First-principles data

compound; system; theory; r²SCAN BTE mode-averaged phonon linewidth normalized by frequency at 900 K with mass substitution on one element [%]
cubic zinc telluride; temperature: 900, mass of: Zn, mass: 4.0; Boltzmann equation in r2SCAN, with Zn's mass set to 4; 10.9